Computed values

With a calculation of effective masses (r2SCAN on HSE06's structure, without spin-orbit coupling), we obtain for K2Cd2O3 [P2_1/c, #14] an effective hole mass mh* along the direction of smallest mass of 1.21 m_e, an effective hole mass mh* along the direction of largest mass of 3.64 m_e, a splitting between the top two valence bands at the VBM of 0.03 eV, a minimum energy separation to the next conduction band for states near the CBM of 3.67 eV, a closest approach in energy of the top valence band to the next lower band around the VBM of 0.00 eV and a splitting between the spin-up and spin-down conduction band minima of 0.00 eV.

Calculations on Pb2(CO3)F2 [Cm, #8] with r2SCAN+rVV10 yield a ΔEf of -1.87 eV atom⁻¹.

Calculations on Nb3Ru [Fm-3m, #225] with r²SCAN yield a ΔEf of -0.23 eV atom⁻¹.

With r²SCAN, we obtain for MgZnGa [P6_3mc, #186] a solar absorptivity of a planar surface of 27 %, a LSPR quality factor −ε′/ε″ (λ = 300 nm) of 1.88, a reflectivity R(λ = 300 nm) of 77 %, a light transmittance τv of a layer of thickness 10 nm under daylight illumination of 11 % and a polarization contrast in reflectance at 300 nm of 9 points.

With r²SCAN, we obtain for Li2TiTeO6 [Pnn2] a volume per atom of 10.4 Å³/atom.

Calculations on YBi2Se4Cl [C2/m, #12] with r2SCAN, of the electrons alone yield a n_max − n_min of 0.362 and an optical refractive index of 3.014.

With r2SCAN, from the optical spectrum, we obtain for LiSc2O3 [C2/m] a Drude plasma frequency of 4.12 eV.

In experiments on Li2BaGeS4 (I-42m), the density is 3.303 g/cm³ (tetragonal, X-ray density). Calculations on Li2BaGeS4 [I-42m, #121] with vdW-DF-cx yield a density of 3.32 g/cm^3 and a formation energy ΔEcp relative to the most competing phases of -24 meV atom⁻¹.

Calculations on KF3 [I4/mcm, #140] with r2SCAN+rVV10 (remark: without LO-TO splitting) yield an ω_max(Γ) of 503 1/cm.

Calculations on Cs3GaF6 [I4/m] with r2SCAN, of the electrons alone, at long wavelengths yield an optical refractive index of 1.497 and a n_max − n_min of 0.007.

Calculations on Ca2In3I7 [Immm, #71] with r²SCAN (remark: or more) yield an effective electron mass mn* in the direction of largest mass of 50 m_e and an effective hole mass mh* along the direction of largest mass of 50 m_e.

With derived from HSE06 and from the Bethe-Salpeter equation (on r2SCAN's bands), we obtain for M-type LuTaO4 [C2/c] a lowest singlet excitation energy from the smallest HSE06 direct band gap less the exciton binding energy of 4.92 eV.

With PBEsol, we obtain for Ti3GaB2 [R3m, #160] an intrinsic (phonon-limited) resistivity along the easy transport direction at room temperature of 43.55 μΩ cm, a ρ_max/ρ_min over crystal directions of 4.58, a phonon contribution to the electrical resistivity at 77 K (Ziman formula) of 8.59 μΩ cm, a phonon-limited temperature coefficient of resistivity α (300 K) of 0.38 % per K, a Drude transport lifetime τtr at room temperature of 8.1 fs and a Drude plasma frequency ωp from PBEsol of 3.21 eV.

With rev-vdW-DF2, we obtain for Na2PdBr6 [P-31m] a net magnetization of 0.00 μB per atom.

Calculations on NaAuTe [Pnma, #62] with HSE06 yield a calculated Eg of 1.67 eV.

With PBEsol, we obtain for lithium monosilicide [P4/mmm, #123] an intrinsic (phonon-limited) resistivity along the easy transport direction at room temperature of 5.04 μΩ cm, a ρ_max/ρ_min over crystal directions of 2.11, a phonon contribution to the electrical resistivity at 77 K (Ziman formula) of 0.44 μΩ cm, a phonon-limited temperature coefficient of resistivity α (300 K) of 0.41 % per K, a Drude transport lifetime τtr at room temperature of 9.8 fs and a Drude plasma frequency ωp from PBEsol of 9.03 eV.

Calculations on ordered Rb0.25Na0.75MgF3 [Cmcm, #63] with r²SCAN yield a density of 3.35 g/cm^3, a formation energy ΔEcp relative to the most competing phases of 28 meV atom⁻¹ and a cohesive energy (E_coh) of 4.56 eV atom⁻¹.

Calculations on LaHgI5 [Pm, #6] with r2SCAN+rVV10 (remark: or more) yield an effective hole mass mh* along the direction of largest mass of 50 m_e.

With r²SCAN, we obtain for RhAlSi [Pnma, #62] a bandwidth of hyperbolic dispersion of 0.00 eV, a chroma of 3, a L* colour parameter of 71, an a* of -1, a CIELAB yellow-blue coordinate b* of -3 and a smallest principal plasma frequency ħω_p of 2.75 eV.

With HSE06, we obtain for ZnGeAsP [Pmc2_1, #26] a calculated Eg^dir of 0.49 eV and a density of 4.74 g/cm^3.

With r²SCAN, we obtain for SrNiBN [P4/nmm, #129] a ΔEf of -0.83 eV atom⁻¹.

Calculations on K4NaNb3O10 [Cm, #8] with r²SCAN yield a net magnetization of 0.00 μB per atom.

With PBEsol, we obtain for Rh2Be [I4/mcm, #140] a net magnetization of 0.00 μB per atom.

Calculations on CsSn5 [P6/mmm] (wavelength: 633, thickness: 10) with PBEsol, for the best-conducting or the mean polarisation yield an energy of the first plasmon for the polarisation of highest conductivity or averaged over polarisations of 10.35 eV.